Compound	Space group	Case	Functional	Remark	Result
silica (SiO2)	P41212	low cristobalite, (011)[100] shear, all other stress components relaxed	DFT-r2SCAN	-	strain normal to the shear plane at 42% shear strain -7.7 %; strain normal to the shear plane at 45.5% shear strain -8.7 %; strain normal to the shear plane at 47.2% shear strain -9.1 %
amorphous indium gallium zinc oxide with an atomic ratio of In:Ga:Zn = 2:3:1	-	O atom (bonded to 2 In and 2 Ga; 3.19 Å from the defect) at interstitial H (charge -1; as a hydroxyl; nearest metals In at 2.3 Å, Ga at 2.5 Å, Ga at 2.6 Å, Ga at 2.7 Å and Zn at 3.0 Å)	DFT-r2SCAN	not checked against measurements; a learned potential made the glass; metals trap two of the electrons, and in HSE06 such forms are almost never as stable as charge +1; includes a lasting rearrangement of the glass; without the cell's charged background, about 0.2 eV higher per unit of positive charge; with the core hole its sign may differ	ΔEB(O 1s, initial state) with respect to the pristine-film O average 0.05 eV; O 1s binding energy shift without final-state effects, relative to the same atom in the absence of the defect 0.10 eV
N2H4(ads) → NH2NH(ads) + H(ads) on Mo(321) at a N(CH3)2 precoverage of 3.6 nm⁻²	-	supercell area of 1.11 nm²	rev-vdW-DF2	this method missed its lab check on clean surfaces' barriers	energy barrier for the surface reaction from the adsorbed initial state 0.48 eV; Ea,rev (from separately adsorbed products) 1.91 eV; ΔΔE_TS (covered − clean, each vs. gas phase) 0.57 eV
monoclinic HfO2(-111) hydroxylated to 2.3 bridged and 2.3 terminal OH groups/nm²	-	C atom (bonded to H, O and 2 C; one of 4 alike) of intact adsorbed Ti(OiPr)4, areal coverage of 0.57 per square nanometer	r²SCAN+rVV10	-	d(C–H) 1.10 Å; d(C–O) 1.41 Å; C-C bond distance 1.52 Å; Δz above the uppermost heavy atom of the adsorbate-free surface 1.8 Å
RuCl4* → RuCl3* + Cl* on RuAl(100), Al-terminated, 2.8 CH3CH(CH2)CH3 nm⁻² precoverage	-	supercell area of 1.07 nm²	harmonic transition-state theory on rev-vdW-DF2	this method missed its lab check on clean surfaces' barriers; may be too fast, as any rise to the separated fragments isn't counted	log10 of the reactive sticking coefficient at 300 °C, neglecting site blocking by the layer 0.0
amorphous indium gallium zinc oxide with an atomic ratio of In:Ga:Zn = 3:2:1	-	O atom (neighbours Ga at 1.83 Å (which has 4 O), In at 2.05 Å (5 O), In at 2.14 Å (6 O)), no defects, quench #1, broadening = 1 eV, energy calibrated to expt. ZnO peak	r²SCAN with a full core hole	such values missed their lab check; a learned potential made the glass	O K-edge absorption onset at a cross section of 0.25 Mb 531.83 eV; O K-edge XAS intensity-weighted average energy (IWAE, 528–548 eV) 538.37 eV; oxygen K-edge absorption peak energy (1st of 3 peaks) 534.5 eV; O K-edge absorption peak energy (2nd of 3 peaks) 536.4 eV; energy of the 3rd of 3 peaks in the O K-edge XAS spectrum 541.8 eV
baddeleyite (zirconia)	-	N-Sc pair (N_O–Sc_Zr), global-minimum configuration found for each charge state	DFT-r2SCAN	the supercell may bias an open shell's anisotropy; not checked against measurements	minimum eigenvalue of the elastic dipole tensor P(q = +1), electron chemical potential at the VBM (positive for a defect that expands the host) -0.7 eV; intermediate principal double-force moment of the defect (elastic dipole, positive = expansive), charge +1, Fermi level at the top of the valence band 0.5 eV; largest eigenvalue of the defect force-dipole tensor at charge +1, with the Fermi level at the valence band edge (positive when the defect expands the lattice) 6.4 eV
hydrogen-terminated germanium (111) with one Ge-H bond per top-layer atom	-	etch step (*Ge)Ge(OH)3 + H2O(g) → *GeH + Ge(OH)4(g) (H2O breaking the last Ge-Ge back bond), cell area 1.25 nm²	r²SCAN+rVV10	-	Ge-O distance at the transition state (a bond that the reaction forms) 1.94 Å; Ge-H distance at the transition state (a bond that the reaction forms) 2.15 Å; oxygen–hydrogen separation in the transition state for the bond that breaks 1.04 Å; TS bond distance of the Ge–Ge bond cleaved in the reaction 3.39 Å
O_3≡Ge• center near the Ge(001)/nitrided GeO2 interface	-	5.1 Å into the amorphous GeO2 from interface 1, total charge 0, reaction: Ge• + HF → Ge-F + H	LC-ωPBE	one path at one site in one model; an end point may not be fully relaxed; not checked against measurements	reaction energy from isolated reactants to isolated products 0.47 eV
the gas-phase reaction Hf(N(CH3)2)3Cp + cyclo[NHSiH2NHSiH2] → Hf(NHSiH2NHSiH2N(CH3)2)(N(CH3)2)2Cp	-	second reactant: a molecular model of a silazane ring of two Si; surface modeled: silicon nitride	ωB97X-D3(BJ)	-	d(Hf-N) for the reacting bond of reactant 1 2.05 Å; Hf–N Mayer bond order in the first reactant (reacting bond) 1.04; Hirshfeld stockholder charge of the first reactant's hafnium atom 0.63 e
dinickel silicide (Ni2Si)	Pnma	freestanding [100]-oriented nanowire, 0.81 nm in diameter,, 24 atoms per unit cell, composition Ni16Si8	PBEsol on rescaled r²SCAN geometries	not checked against measurements; partly reconstructed from the ideal cut	energy per atom relative to the bulk crystal at 0 K 0.806 eV/atom; surface excess energy based on nominal area at 0 K 2.47 J m-2
non-crystalline In-Zn oxide of metal composition In:Zn = 5:1	-	O atom (bonded to 3 In; 2.96 Å from the defect) at an O vacancy (charge 0; the missing O was bonded to 3 In; nearest metals In at 1.6 Å, In at 1.9 Å, In at 2.1 Å, In at 3.6 Å and In at 3.6 Å)	LAK on r²SCAN geometries	such values missed their lab check; a learned potential made the glass	¹⁷O quadrupole coupling constant (C_Q) 5.23 MHz